Compound & Space group & Functional & Calculated band gap [eV] \\
\hline
C26H26O2N10S14 & P-1 & HSE06+D3 & 1.98 \\
WTc2Si & Fm-3m & DFT (r2SCAN) & 0.00 \\